Computed values

Q: What does CCSD(T) with measured sublimation enthalpies give for the reaction Ru(EtCp)(dmpd)(g) + 29/2 O2(g) → Ru(s) + 14 CO2(g) + 9 H2(g) + H2O(g) (dmpd: 2,4-dimethylpentadienyl)?
A: The reaction enthalpy at 298 K is -60.40 eV.

Q: What does ωB97M-V with measured sublimation enthalpies and rev-vdW-DF2's formation energy of the solid give for the conversion of MoI4(g) and 10/3 SiH3CH3(g) into MoSi2(s), 4/3 SiI3CH3(g), 4 H2(g) and 2 CH4(g) (remark: this method missed its lab check)?
A: The reaction enthalpy at 298 K is -5.24 eV.